First-principles data

Q: What does DFT-r2SCAN give for YScTa2O8 (space group P2) (ε_biax = +0.75% in the (010) plane)?
A: The longest O–X distance (X = first-shell neighbor) is 2.345 Å and the strain perpendicular to the (010) plane is -0.724 %.